compound; space group; functional; result
NbNa3O4; C2/m; r2SCAN meta-GGA; "mean Bader basin volume (Na) 8.0 Å³; mean Bader basin volume (Nb) 9.3 Å³; mean Bader basin volume (O) 15.9 Å³"
ZnCu2RhY4; R-3m; r2SCAN meta-GGA; "mean Bader charge (Y) 1.53 e; mean Bader charge (Rh) -2.15 e; mean Bader charge (Cu) -1.31 e; mean Bader charge (Zn) -1.34 e"
ZrPt2Ge; Cmcm; r2SCAN meta-GGA; "electrons per atom (filled shells, Pt 5d) 8.9; band centre from the Fermi level (filled shells, Pt 5d) -4.17 eV; electrons per atom (filled shells, Zr 4d) 2.9; band centre from the Fermi level (filled shells, Zr 4d) -3.14 eV; electrons per atom (filled shells, Ge 4s) 1.4; band centre from the Fermi level (filled shells, Ge 4s) -10.12 eV"
CaHfV2O8; I-4m2; r2SCAN meta-GGA; distance to the next valence band 0.13 eV
MoGa2ScO6; C2/c; r2SCAN+U; "electron mass (at 8° from the normal to the bc plane) 0.43 m_e; electron mass (along b) 0.45 m_e; electron mass (at 8° from c) 0.52 m_e"
GaMnRu2; P4/mmm; r2SCAN meta-GGA; resistivity times mean free path along worst axis 10.8 ×10⁻¹⁶ Ω m²
Pd2TlS3; R-3m; r2SCAN with spin–orbit coupling; r2SCAN gap with the coupling 0.87 eV
FeBON; Pmc21; r2SCAN meta-GGA; net magnetic moment 0.0 μB per atom